DFT results

Crystal & Symmetry & System & Functional & Effective mass of electrons [m_e] \\
\hline
K2TlLi3I3Br3 & Cm & - & PBE & 0.71 \\
monoclinic ordered MoS$_{1.5}$Te$_{0.5}$ & Cm & 2D form, 2L & GLLB-SC & 0.58 \\
hexagonal NaAgCO$_3$ & P6$_3$/mmc & - & PBE & 0.46 \\
alpha-As2Te3 & C2/m & sheet, 2 layers & PBE+D3(BJ) & 0.07 \\